Simulation summary

* ZrPd6Au5 (Cmmm): r2SCAN meta-GGA CIE L* 81, a* 0.00, CIE b* 0.00, C* 0.00